{"compound": "Ag4SrPSb", "space_group": "R3m, rhombohedral", "method": "PBEsol", "DOS within ~0.4 eV of EF [states/eV per atom]": 0.157}